Simulation summary

Sn2O3 (P2_1/c) | r2SCAN+rVV10 | energy of formation -1.74 eV/atom
MoBi6O12 (R-3) | r2SCAN+rVV10 | energy of formation -1.53 eV/atom
Nb2CuO6 (Pbcn) | r2SCAN+U | energy of formation -2.51 eV/atom
TaZnO4 (P-1) | r2SCAN+rVV10 | energy of formation -2.29 eV/atom